{"compound": "In3SeF7", "system": "sheet", "method": "N12", "remark": "doubtful", "E_vac − E_VBM [eV]": 7.36}
{"compound": "In2BaTe4(101) surface", "space_group": "P4/nbm, no. 125", "system": "5.4 Å thick film", "method": "DFT-HSE06", "E_vac − E_VBM [eV]": 5.65}
{"compound": "MgAg2GeO4", "space_group": "I-4", "system": "(100) surface, 10.0 Å film", "method": "DFT-r2SCAN", "E_vac − E_VBM [eV]": 6.26}
{"compound": "perovskite HfSrS3(100) surface", "system": "10.6 Å thick film", "method": "r2SCAN+D3(BJ)+SOC", "E_vac − E_VBM [eV]": 6.29}
{"compound": "Pt2SSe3", "space_group": "P21/m, no. 11", "system": "2D form, thickness 1 layer", "method": "HSE06+D3(BJ)", "remark": "doubtful: this k-mesh is coarse for a metal", "E_vac − E_VBM [eV]": 6.25}
{"compound": "trigonal K2SiH6(11-20) surface", "system": "7.9 Å thick film", "method": "DFT (LDA)", "E_vac − E_VBM [eV]": 3.72}
{"compound": "TiS2", "space_group": "R3m, no. 160", "system": "2D form, 2 monolayers", "method": "rev-vdW-DF2", "remark": "doubtful", "E_vac − E_VBM [eV]": 6.58}
{"compound": "Ga3InPSb3(010) surface", "space_group": "P1, no. 1", "system": "6.4 Å thick film", "method": "DFT-HSE06", "E_vac − E_VBM [eV]": 5.10}